Computed values

[LC-ωPBE+SOC] LiHg2AlSe4 (I-4), +3% biaxial strain in the (110) plane, other dimensions held: calculated lowest direct bandgap = 5.873 eV
[mBEEF] Ti6GaAs2 (P-62m): cell volume per atom = 16.0 Å^3/atom
[GFN1-xTB (tight binding)] InGa4P2As3 (R3m): lowest zone-center optical phonon frequency (negative if imaginary) = 32.03 cm-1
[GGA-PBEsol] LuNiF6 (R-3), on the lattice of LuRhF6: lowest zone-center optical phonon frequency (negative if imaginary) = 64.71 cm-1
[r²SCAN] Rb2KZrOF5 (I4mm): calculated E_gap = 5.32 eV
[PBEsol+D3(BJ)] Rb2SCl6 (Fm-3m), +1% uniaxial strain along [111]: lowest zone-center optical phonon frequency (negative if imaginary) = 59.88 cm-1, mean clamped-ion dielectric constant = 4.059, long-wavelength index of refraction (isotropic average) = 2.015, refractive index difference ne − no = -0.014
[HSE] Sr2CdAsSb (Cmc21), +1.5% biaxial strain in the (010) plane: lowest zone-center optical phonon frequency (negative if imaginary) = 50.89 cm-1
[SOGGA] V2H (C222): polycrystalline Poisson's ratio ν (Hill average) = 0.402, longitudinal acoustic velocity (polycrystalline average) = 6.587 km s⁻¹, polycrystalline transverse sound velocity = 2.667 km s⁻¹, Debye temperature ΘD from the average sound velocity = 425.2 K
[SevenNet-l3i5 (machine-learned potential)] LaPdInGa2 (I-4m2): ΔEf = -0.67 eV atom⁻¹
[GGA-PBEsol] In4P2AsSb (P3m1): lowest zone-center optical phonon frequency (negative if imaginary) = 29.36 cm-1
[GGA-PBEsol] BaAgZn2Ga (Imm2), at 4 GPa: lowest zone-center optical phonon frequency (negative if imaginary) = 36.33 cm-1
[LDA] Sr4N2HI (R-3m) (remark: doubtful): direction-averaged hole mass mh (harmonic mean) = 3.604 mₑ
[PET-OMAD-S (machine-learned potential)] L12 Pd3Sn (Pm-3m), +0.75% biaxial strain in the (111) plane (remark: without LO-TO splitting): top zone-centre optical mode = 201 cm-1
[optB86b-vdW] ordered Mg0.75Hg0.25S (Cmmm): calculated lowest direct bandgap = 0.215 eV
[LDA] Al3Ge (Fm-3m): calculated E_gap = 0.00 eV
[GGA-PBEsol] KAuSe2 (P4/mbm), -3% biaxial strain in the (100) plane, other dimensions held (remark: doubtful): low-frequency dielectric constant = 10.7
[r2SCAN+D3(BJ)] C6N6O3 (P63/m), at 4 GPa (remark: without LO-TO splitting): top zone-centre optical mode = 2285 cm-1
[GGA-PBEsol] tetragonal PtO: K0 = 214 GPa
[PBE0] spinel CdIn2O4 (Fd-3m), -0.5% uniaxial strain along [001]: calculated E_gap = 3.25 eV
[GGA-PBEsol] K6Au2Se3S (R3): GH = 8.40 GPa, E_VRH = 22.00 GPa, highest Γ-point phonon frequency of the simulation cell = 335.9 cm-1, mixing enthalpy with respect to R-3c K3AuSe2 and R-3c K3AuS2 = 1.284 meV/atom, polycrystalline Poisson's ratio ν (Hill average) = 0.310, longitudinal acoustic velocity (polycrystalline average) = 2.858 km s⁻¹
[SevenNet-0 (machine-learned potential)] RbCo2P2 (I4/mmm): lowest zone-center optical phonon frequency (negative if imaginary) = 58.32 cm-1
[PET-MAD-S 1.6 (machine-learned potential)] Hf2ZrTi3N6 (C2/m), -0.8% uniaxial strain along [100]: lowest zone-center optical phonon frequency (negative if imaginary) = 108.1 cm-1
[N12] AuCuS (Cmcm), on the lattice of AgCuS: calculated lowest direct bandgap = 0.750 eV
[GGA-PBEsol] Ba4Si3O10 (I4/mmm): ΔEf = -2.72 eV atom⁻¹
[GW (G₀W₀@PBE)] BaHN (Pnma): calculated E_gap = 2.33 eV
[PET-OMAD-S (machine-learned potential)] B2 RhY: K0 = 110 GPa
[HSE] SrNiF6 (R-3m), -4.5% biaxial strain in the (11-20) plane: calculated lowest direct bandgap = 3.811 eV
[HSE] Ga4AlPAs4 (R3m), -2.25% biaxial strain in the (0001) plane: cell volume per atom = 21.6 Å^3/atom
[HSE] Ti3VC2Ge2 (P3m1): density of electronic states g(E) within roughly 0.2 eV on either side of the Fermi level = 0.417 states/eV per atom
[GGA-PBEsol] CuRh2Pt (I4/mmm) (remark: without LO-TO splitting): top zone-centre optical mode = 243 cm-1
[HSE] Ge5Pb3C6 (Cm): calculated E_gap = 0.00 eV
[MACE-MPA-0 (machine-learned potential)] Ba4Sc4As3P (I4mm): cell volume per atom = 33.7 Å^3/atom